[DD-PBE0 on HSE06 geometries] cubic diamond (carbon), Ge-vacancy complex (VC–GeC), charge -1, spin 1/2, about C2h symmetry, nucleus: C with 4 C at 1.52 to 1.55 Å, 2.44 Å from the atom with the most spin, mean of 4 alike: isotropic ¹³C hyperfine coupling a = 8.74 MHz, axial ¹³C hyperfine coupling b (A∥ = a + 2b) = 1.95 MHz, net spin on the atom (in its Voronoi cell) = 0.013 electrons
[DD-PBE0 on HSE06 geometries] zinc-blende silicon carbide, C–B complex (CSi–BSi), 3C polytype, charge 0, spin 1/2, about Cs symmetry, nucleus: C with 1 C at 1.68 Å and 3 Si at 1.92 to 1.93 Å, 2.55 Å from the atom with the most spin: isotropic ¹³C hyperfine coupling a = 43.0 MHz, axial ¹³C hyperfine coupling b (A∥ = a + 2b) = 5.53 MHz, net spin on the atom (in its Voronoi cell) = 0.052 electrons